DFT (PBEsol) gives a (0001) surface slab of Si3N4 (slab thickness of about 7 Å) an ionization potential of 5.82 eV.
LAK gives gamma-LiAlO2 a computed lowest direct band-gap energy E_dir of 5.495 eV.
LAK predicts that a nitrogen-on-oxygen substitution (next to 1 Ga and 2 Sc) in monoclinic ScGaO3 in C2/m, #12 (x_N = 16.7%) has a total magnetic moment per cell of 1 μ_B and a maximum local spin moment of 0.587 μ_B.
PW91 gives Co2CSe in Pmn21 an electronic density of states near the Fermi level (within about 0.2 eV) of 0.686 states/eV per atom.
DFT-LDA predicts that PdNiGe2 in Pmn21 has an electronic density of states near the Fermi level (within about 0.2 eV) of 0.332 states/eV per atom.
DFT (PBEsol) predicts that the (001) facet of monoclinic Mg2Zn in C2/m, #12 (t_film = 21.3 Å) has a ⟨dNN⟩ of 2.750 Å, a film thickness (nucleus to nucleus) of 19.75 Å and a shortest interatomic distance of 2.600 Å.
rev-vdW-DF2 predicts that the (110) facet of orthorhombic ordered W0.5Mo0.5Si2 in Cmme, #67 (t_film = 7.9 Å) has a WF of 4.99 eV.
revTPSS gives In2Hf2O7 in C2/m (remark: doubtful: it includes the strain energy of another functional's geometry) a ΔEf of -2.48 eV per atom.
DFT (PBEsol) predicts that a neutral aluminum vacancy (site 2 of 3) in monoclinic ordered Al1.5Ga0.5O3 in Cm, #8 (30-atom supercell, referenced to the pure elements) has a ΔEf of 12.40 eV.
r2SCAN meta-GGA predicts that cubic Li2IrGa in F-43m, #216 has a lattice parameter along the a axis of 5.934 Å.
SevenNet-0 (machine-learned potential) predicts that neutral aluminum on the indium site in hexagonal ordered InGa0.5Al0.5O3 in P-6m2, #187 (30-atom supercell, referenced to the pure elements) has a ΔEf of -2.94 eV.
DFT (PBE) gives the (11-20) facet of rhombohedral RuCuAl4 in R-3m, #166 (t_film = 4.1 Å) a WF of 4.40 eV.